Ca6InO8 (Fm-3m) by r2SCAN+rVV10 → formation energy from the elements -2.87 eV per atom
BCu2InS4 (I-42m) by r2SCAN → formation energy from the elements -0.52 eV per atom
HfGeTe4 (Cmc21) by HSE06+D3 → formation energy from the elements -0.57 eV per atom
MgZn3Se4 (I-42m) by HSEsol → formation energy from the elements -0.99 eV per atom
InGaSeS2 (Cmc21) by r2SCAN+rVV10 → formation energy from the elements -0.77 eV per atom
CuBe2GaSe4 (I-4) by HSE06 → formation energy from the elements -0.77 eV per atom
sodium lithium thorium sulfide (Na3LiTh2S6) (C2/m) by HSE06 → formation energy from the elements -1.82 eV per atom
copper platinum sulfide (Cu3Pt3S8) (R-3m) by r2SCAN → formation energy from the elements -0.39 eV per atom
hafnium titanium nitride (HfTiN2) (R-3m) by r2SCAN → formation energy from the elements -1.91 eV per atom
GeOPr (R-3m) by r2SCAN+rVV10 → formation energy from the elements -2.27 eV per atom
zinc iron chromium oxide (Zn2Fe3CrO8) (R-3m) by r2SCAN+U → formation energy from the elements -1.84 eV per atom
strontium zinc antimonide (SrZnSb2) (Pnma) by r2SCAN+rVV10 → formation energy from the elements -0.69 eV per atom